Formula; Symmetry; Functional; Energy of mixing from BN and BP in the F-43m structure [meV/atom]
B2PN; P-4m2; PET-MAD-S 1.6 (machine-learned potential); 589.8